clean (110) facet of Mo, reaction [C4H7O]* + Mo(PhEt)2 → [C4H7O]Mo(PhEt)* + PhEt (Mo(PhEt)2 = bis(ethylbenzene)molybdenum) at a full inhibitor layer of butanal (bound by butanal → C4H7O* + ½ H2; 5.9 per nm²), supercell area of 1.54 nm²
functional: rev-vdW-DF2//r²SCAN+rVV10
remark: not checked against measurements; a higher saddle may lie on the way; from a constrained structure, not a true saddle; the true top may be higher
transition-state energy relative to the separated reactants: 2.97 eV
ΔE‡ (from the adsorbed state): 3.54 eV

freestanding (010)-oriented monoclinic HfO₂ (P21/c) thin film with a thickness of 6 cation layers, HCl uptake: 1 per 26 Å² per face
functional: LDA on r²SCAN+rVV10 geometries
remark: not checked against measurements; sensitive to the arrangement of H
abs. face-to-face vacuum-level offset: 0.00 eV